Simulation summary

Q: What does r2SCAN, from the optical spectrum give for Mg₂Hg in P4/nmm, No. 129?
A: The plasma energy of the free electrons is 7.48 eV.

Task: estimate the r²SCAN result for TiTa₂O₆ in P4₂/mnm, No. 136.
Answer: density 8.06 g/cm³, cohesive energy 7.23 eV/atom and states at Fermi level 0.069 per eV per atom

Q: What does r2SCAN+rVV10 give for AgGaAl₂ in R3̄m, No. 166?
A: The computed band gap is 0.00 eV.

Q: What does Boltzmann equation in PET-MAD, on a structure that the potential relaxed and DFT didn't give for CsKLiBiO₃ in P2₁3, No. 198 (temperature: 300)?
A: The mean lattice thermal conductivity at 300 K by the Boltzmann equation in a learned potential is 0.71 W/(m K), the lattice thermal conductivity in its best direction at 300 K by the Boltzmann equation in a learned potential is 0.71 W/(m K), the lattice thermal conductivity in its worst direction at 300 K by the Boltzmann equation in a learned potential is 0.71 W/(m K), the ratio of the best direction's lattice thermal conductivity to the worst's at 300 K by the Boltzmann equation in a learned potential is 1.00, the mean lattice thermal conductivity with one isotope of each element at 300 K by the Boltzmann equation in a learned potential is 0.71 W/(m K) and the mean width of the phonons, as a share of their frequency, at 300 K by the Boltzmann equation in a learned potential is 4.70 %.

Task: estimate the HSE result for ZnGaAlGeN₄ in I4̄, No. 82.
Answer: volume 11.1 Å³ per atom

Q: What does Boltzmann equation in r2SCAN give for CaMg₂P₂ in P3̄m1, No. 164 (temperature: 300)?
A: The mean lattice thermal conductivity in r2SCAN at 300 K is 8.4 W/(m K), the lattice thermal conductivity in its worst direction at 300 K by the Boltzmann equation in r2SCAN is 7.74 W/(m K), the ratio of the best direction's lattice thermal conductivity to the worst's at 300 K by the Boltzmann equation in r2SCAN is 1.13, the mean width of the phonons, as a share of their frequency, at 300 K by the Boltzmann equation in r2SCAN is 1.09 % and the share of the lattice thermal conductivity that is tunnelling between modes at 300 K by the Boltzmann equation in r2SCAN is 1.33 %.

Q: What does r²SCAN give for Ca₂SnO₄ in P6̄2m, No. 189?
A: The shear modulus is 72 GPa and the Young's modulus is 182 GPa.

Task: estimate the Boltzmann equation in r2SCAN+U result for MnTiO₄ in Cmmm, No. 65 (temperature: 300) (remark: without scattering by spins).
Answer: mean lattice thermal conductivity at 300 K by the Boltzmann equation in r2SCAN+U 24.14 W/(m K), lattice thermal conductivity in its worst direction at 300 K by the Boltzmann equation in r2SCAN+U 18.04 W/(m K) and ratio of the best direction's lattice thermal conductivity to the worst's at 300 K by the Boltzmann equation in r2SCAN+U 1.88

Q: What does r2SCAN+rVV10 give for the (10-10) surface of BeTe in P63mc?
A: The surface energy is 0.65 J/m².

Task: estimate the r2SCAN+rVV10 result for Ba11CdTe4O24 in I41/a.
Answer: bulk modulus 102 GPa

Task: estimate the r2SCAN+rVV10 result for Ba₃Bi₂ in Pnma, No. 62.
Answer: shear modulus 13 GPa and Young's modulus 34 GPa

Q: What does r²SCAN give for LaSi₂ in P6/mmm, No. 191?
A: The ratio of the second-greatest to the greatest of the three principal plasma energies is 1, the share of sunlight that a flat surface absorbs is 35 %, the transmittance of daylight through a film 10 nm thick is 31 %, the plasmonic quality −ε1/ε2 at 633 nm is 0.72, the reflectance at 633 nm is 63 % and the contrast of the reflectance between polarisations at 633 nm is 33 points.

Task: estimate the r²SCAN result for Li₂Pd₂H₃ in Cmmm, No. 65.
Answer: density 6.22 g/cm³, energy above competing phases 12 meV/atom and states at Fermi level 0.13 per eV per atom

Task: estimate the r²SCAN result for the (0001) facet of hcp Ag in P6₃/mmc, No. 194.
Answer: surface energy 0.92 J/m²
In experiments on Ag (Fm-3m), the mean surface energy is 1.14 J/m² (crystal-vapour).

Q: What does r²SCAN give for ZnBe₃Te₄ in P4̄3m, No. 215?
A: The lattice thermal conductivity along a at 300 K by the Boltzmann equation in r2SCAN is 24.18 W/(m K), the lattice thermal conductivity along b at 300 K by the Boltzmann equation in r2SCAN is 24.18 W/(m K), the lattice thermal conductivity along c at 300 K by the Boltzmann equation in r2SCAN is 24.18 W/(m K), the free path beyond which half of the heat is carried at 300 K by the Boltzmann equation in r2SCAN is 140.9 nm, the mean lattice thermal conductivity with one isotope of each element at 300 K by the Boltzmann equation in r2SCAN is 27.29 W/(m K) and the share of the heat-carrying phonons' scattering that is by four-phonon collisions at 300 K by the Boltzmann equation in r2SCAN is 8.3 %.

Task: estimate the r2SCANh result for LiNbO3-type ZnTiO₃ in R3c, No. 161.
Answer: electronic permittivity 5.13, lowest optical vibration at Γ 130 cm⁻¹ and highest vibration at Γ, with the longitudinal shift 810 cm⁻¹